DFT results

Compound, Symmetry, System, Functional, Mean transverse strain [%]
CrZr10Sb5, "I422, tetragonal", +2% uniaxial strain along [110], DFT-PBEsol, -0.498
Hf2SnSiO8, I-4m2, +1.2% uniaxial strain along [110], DFT-PBE, -0.438